At the DFT-PBEsol level, orthorhombic BeCdSn$_{2}$Sb$_{2}$As$_{2}$ (#42) shows an enthalpy of formation of -0.02 eV per atom.

According to r²SCAN+rVV10, monoclinic calcium magnesium rubidium iodide CaMgRb$_{2}$I$_{6}$ (#6) has an enthalpy of formation of -1.82 eV per atom.

According to mBEEF, monoclinic Cd$_{2}$BeZnS$_{3}$Se (#6) has an enthalpy of formation of -0.78 eV per atom.

According to r²SCAN+SOC, monoclinic HfPbSi$_{2}$CGe$_{3}$ (#8) has an enthalpy of formation of 0.30 eV per atom.

At the WC level, tetragonal Mg$_{3}$GeTe$_{4}$ (#121) shows an enthalpy of formation of -0.55 eV per atom.

At the DFT-HSE06 level, tetragonal nickel germanide NiGe (#129) shows an enthalpy of formation of -0.24 eV per atom.

According to optPBE-vdW, MgZn5S4Se2 (P3m1) has an enthalpy of formation of -0.94 eV per atom.

At the DFT-r2SCAN level, triclinic Si$_{4}$S$_{7}$O (#1) shows an enthalpy of formation of -0.95 eV per atom.

According to DFT-PBEsol, tetragonal Cs$_{3}$Ag$_{2}$Cl$_{2}$Br$_{3}$ (#139) has an enthalpy of formation of -1.34 eV per atom.

According to DFT-PBEsol, Mg4Zn4S7Se (P3m1) has an enthalpy of formation of -1.07 eV per atom.

According to DFT-PBEsol, cubic zirconium titanium carbide ZrTi$_{3}$C$_{4}$ (#221) has an enthalpy of formation of -0.85 eV per atom.

According to PET-OMAD-S (machine-learned potential), trigonal GeSn$_{2}$Se$_{2}$Te (#156) has an enthalpy of formation of -0.32 eV per atom.

According to PBEsol+D3(BJ), cubic barium magnesium hydride Ba$_{2}$MgH$_{6}$ (#225) has an enthalpy of formation of -0.55 eV per atom.

As measured, LaMg (Pm-3m) has a formation enthalpy of -24.3 kJ/mol, or -0.126 eV/atom (298 K). At the DFT-HSE06 level, orthorhombic La-Mg compound LaMg (#74) (remark: doubtful: it includes the strain energy of another functional's geometry) shows an enthalpy of formation of -0.12 eV per atom.

At the DFT-HSE06 level, Nb2Ta (C2/m) shows an enthalpy of formation of 0.00 eV per atom.

According to RPA@r²SCAN, ScTe (P-6m2) has an enthalpy of formation of -1.23 eV per atom.

According to DFT-PBEsol, rhombohedral sodium tin antimonide NaSnSb (#160) has an enthalpy of formation of -0.23 eV per atom.

At the WC level, tetragonal LaY$_{3}$O$_{4}$F$_{4}$ (#107) (remark: doubtful: it includes the strain energy of another functional's geometry) shows an enthalpy of formation of -3.90 eV per atom.

According to DFT (LDA), Mg4ZnS4Se (R3m) has an enthalpy of formation of -1.39 eV per atom.

According to DFT-PBEsol, tetragonal CdHg$_{4}$Se$_{2}$Te$_{3}$ (#119) has an enthalpy of formation of -0.20 eV per atom.

At the DFT-HSE06 level, trigonal Ir-Ni-Cu compound IrNiCu (#156) shows an enthalpy of formation of -0.02 eV per atom.

According to DFT-HSE06, monoclinic Ag$_{4}$S$_{5}$O (#5) (remark: doubtful: it includes the strain energy of another functional's geometry) has an enthalpy of formation of 0.37 eV per atom.

According to r²SCAN-L, Nb2Ga (P-62m) has an enthalpy of formation of -0.23 eV per atom.

At the r²SCAN+rVV10 level, tetragonal Zr-Pt-Cu-Ni compound Zr$_{8}$Pt$_{2}$CuNi (#139) shows an enthalpy of formation of -0.47 eV per atom.